When a surface Al atom (bonded to 3 N, and to Cl of the adsorbate; level with the adsorbate-free surface's top heavy atom) beside intact adsorbed SiHCl3 on bare AlN(10-10) (coverage 1.08 per nm²) is calculated with r2SCAN on r2SCAN+rVV10 geometries (remark: partly dissociated, with a bond stretched by over 18%; at best metastable, as a reacted form is lower), the Bader charge on Al in the ground state is 2.39 e and the net Bader charge of the core-ionized aluminum atom, core-hole charge included is 2.64 e.